| formula | space group | case | theory | remark | result |
|---|---|---|---|---|---|
| ThB4O8 | C2/c | - | a search for surface states (r2SCAN) | may differ on a face or cut of like energy | calculated band gap narrowing due to unoccupied surface states 0.20 eV; calculated extension of filled surface states into the gap from the valence band edge 0.40 eV; calculated portion of the bandgap spanned by surface states 0.60 eV |
| Ta4InBi3O16 | P1 | - | r2SCAN+rVV10 | - | theoretical density 9.16 g/cc; signed distance to the hull of all other phases (positive above) 25 meV atom⁻¹; cohesive energy (E_coh) 6.18 eV per atom |
| iron monoaluminide | P4/mmm | (101) surface, slab: large | RPBE | - | DFT (RPBE) adsorption energy for H* -0.417 eV |
| InReZr2 | P4/mmm | - | DFT-r2SCAN | - | theoretical density 10.03 g/cc; signed distance to the hull of all other phases (positive above) 15 meV atom⁻¹; cohesive energy (E_coh) 5.72 eV per atom; density of states at the Fermi energy 0.26 per eV per atom |
| SrLiP | P63/mmc | (10-10) surface | DFT-r2SCAN | - | ionization potential 3.18 eV |
| NiHf4Ge4 | C2/m | - | DFT-r2SCAN | - | ΔEf -0.70 eV per atom |
| FeMnLaCaO6 | Pc | - | r2SCAN+U | - | bulk modulus K 186 GPa |
| NiAg2Sr2O2Se2 | I4/mmm | - | DFT-HSE06 | - | calculated band gap 1.76 eV |
| CuNa2P | Cmcm | (100) surface | r2SCAN+rVV10 | - | ionization potential 2.36 eV |
| FeNi8 | I4/mmm | (301) surface | RPBE | - | DFT (RPBE) adsorption energy for O* 0.148 eV |
| InMgGd | P-62m | - | DFT-r2SCAN | - | E_surf for the lowest-energy termination of the most easily formed face 1.06 J m-2 |
| ilmenite-type zinc metagermanate | - | interstitial Na (Na_i) | the study of a defect (r2SCAN, against HSE06's band edges) | - | defect formation energy E_f (EF at midgap, most favorable chemical potentials) 1.21 eV; formation energy of the interstitial with the Fermi level at midgap, referenced to the pure element -0.78 eV |
| Sc2PdCu | P4/mmm | - | DFT-r2SCAN | - | ΔEf -0.59 eV per atom |
| CrFeLa2O6 | P21/c | - | r2SCAN+U | - | calculated minimum direct energy gap 2.01 eV |
| barium tetragermanate | P321 | - | a fit to the RPA's screening (on r2SCAN's bands) | - | screening parameter 1.37 Å⁻¹ |
| PaAs | Fm-3m | - | RPA on RPBE's orbitals, for r2SCAN's lowest face | - | surface energy in the random phase approximation 1.37 J m-2 |